When [Ce(C₂H₄O₇P₂)(H₂O)₄]⁻(aq) (roughly pentagonal bipyramidal, doublet, ligand bound by 3 phosphoryl O, protonated at alcohol O; ligand, in any protonation state: 1-hydroxyethane-1,1-diphosphonate) is calculated with B3LYP-D4/C-PCM with no outer waters, the r(O–H) for the most positive H is 0.971 angstrom, the zero point energy EZP is 472.1 kJ mol⁻¹ and the CN of Ce is 7. When an O atom (bonded to 2 Ga and 1 Zn; 2.83 Å from the defect) at an O vacancy holding two H (charge +2; as one H on metal and a hydroxyl; the missing O was bonded to 2 Ga and 1 Zn; nearest metals Zn at 1.7 Å, Ga at 1.8 Å, Ga at 3.0 Å, Ga at 3.1 Å and Ga at 3.6 Å) in amorphous Ga-Zn oxide (Ga:Zn = 1:1) is calculated with LAK on r2SCAN geometries (remark: such values missed their lab check; a learned potential made the glass; includes a lasting rearrangement of the glass), the ¹⁷O C_Q is 4.50 MHz. We ran LDA on zinc blende AlN with Zn on 12.5% of the cation sites and W on 4.17% of the cation sites (stress-free, one quasi-random Al40Zn6W2N48 cell) (remark: not checked against measurements) and found that its energy relative to the wurtzite phase is 23.3 meV per formula unit. When the reaction Pt(CH3)2(CO)2* → Pt(CH3)2(CO)* + CO* on Si-terminated PtSi(011) (axes b < a < c) precovered with 3.8 CH3 per nm² (A = 1.58 nm²) is calculated with harmonic transition-state theory on RPBE//rev-vdW-DF2 (remark: may be too fast, as any rise to the separated fragments isn't counted; the reactant is unbound in this method, so this means little), the log10 of the forward rate constant in s⁻¹ at 200 °C is 12.4, the log10 of the forward rate constant in s⁻¹ at 300 °C is 12.6 and the log10 of the forward rate constant in s⁻¹ at 400 °C is 12.8. We ran BEEF-vdW + harmonic transition-state theory on rescaled rev-vdW-DF2 geometries and vibrations on outward diffusion of F at the stepped Rh(211) surface (the most weakly bound atom of an adsorbed layer of 5.6 F atoms/nm² (4 per cell), with the others left on the surface, from its most stable site up to 2.15 Å deep to that on the surface) (remark: not checked against measurements; metastable, as a structure with a displaced host atom lies lower; the saddle leads to a state with a displaced host atom; almost no barrier, so only a formal rate) and found that its log₁₀ k (T = 200 °C, k in s⁻¹) is 13.0, its log₁₀ k (T = 300 °C, k in s⁻¹) is 13.1 and its log₁₀ k (T = 400 °C, k in s⁻¹) is 13.1. When t-phase ZrO₂ (P42/nmc) with 6.25% Nd (cation-site basis) and 1.56% compensating O vacancies (O-site basis) (+2% biaxial strain relative to the polar phase's (111) plane, lowest-energy orientation for this phase, one Zr₃₀Nd₂O₆₃ SQS cell) is calculated with PBEsol (remark: not checked against measurements; the tetragonal cell is distorted, and is tetragonal only on average), the short lattice constant of the pseudocubic cell is 5.132 angstrom, the intermediate edge length of the pseudocubic cell is 5.133 angstrom and the largest pseudocubic lattice parameter is 5.253 angstrom. We ran r²SCAN on an O atom (bonded to 4 In; 2.84 Å from the defect) at an O vacancy (charge +2; the missing O was bonded to 4 In; nearest metals In at 1.8 Å, In at 2.4 Å, In at 2.9 Å, In at 3.0 Å and Zn at 3.2 Å) in amorphous In-Zn mixed oxide with a molar In-to-Zn ratio of 5:1 (remark: not checked against measurements; a learned potential made the glass; without the cell's charged background, about 0.2 eV higher per unit of positive charge; with the core hole its sign may differ) and found that its O 1s binding energy shift without final-state effects, relative to the O average in the defect-free film is 0.48 eV and its initial-state contribution to the O 1s binding energy shift, referenced to the same atom with no defect present is -0.04 eV. We ran r2SCAN with semicore states on a Ga atom (bonded to 5 O at 1.79 to 2.08 Å) in amorphous Ga-Zn oxide (Ga:Zn = 5:1) (defect-free, quenched sample 4) (remark: such values missed their lab check; a learned potential made the glass) and found that its gallium-71 quadrupolar coupling C_Q is -13.5 MHz. When In–P bond cleavage in In(OH)₂(H₂O)-PH₂ (a cluster model of InP) by OH⁻ in aqueous solution (no added explicit waters, c(etchant) = 1 mol dm⁻³, via hydrolysis) is calculated with ωB97M-V/SMD//B3LYP-D4 (remark: this method missed its lab check; includes the metal's uptake of water; the metal may hold too few waters; with so few waters the separated reactants lie too high, so the etchant seems too reactive), the Gibbs free energy of the reactant complex relative to the separated reactants at 25 °C is -75.1 kJ mol⁻¹, the ΔG(TS1) vs. separated reactants (In-O forms, In-P breaks, 25 °C) is 29.8 kJ mol⁻¹, the ΔG(INT) vs. separated reactants, bond cleaved and no new non-water ligand on the metal, 25 °C is 23.9 kJ mol⁻¹ and the free energy of the product complex with respect to the isolated reactants at 25 °C is -47.8 kJ mol⁻¹. We ran r2SCAN+rVV10 on rev-vdW-DF2 geometries on one Pb atom on free-standing monolayer 1H-TaS2 with O in place of one S of the upper face (remark: not checked against measurements; noisy, as this method makes the sheet falsely magnetic) and found that its through-sheet diffusion barrier from above, starting at the landing site is 5.19 eV and its through-layer migration barrier for an atom landing on the lower face, relative to its landing site is 5.14 eV. When Sb migration along the fcc Ir Σ11 (113)[11̄0] symmetric tilt GB is calculated with r²SCAN (remark: this method missed its lab check), the Q ∥ [11̄0] (incl. any defect formation) is 2.48 eV, the Q ∥ [332̄] (incl. any defect formation) is 3.65 eV, the activation energy in the easiest direction minus the bulk value is -1.27 eV and the Ea,gb(min) − Ea,bulk + ΔE_seg is -1.90 eV. We ran r2SCAN on r2SCAN+rVV10 geometries on intact adsorbed MoCl5 on bare C54-TiSi2(001) (coverage 0.64 per nm²) (remark: the thin slab distorts; the surface is metastable, as it has a lower form; at best metastable, as a reacted form is lower) and found that its work function of the adsorbate-covered surface is 5.13 eV.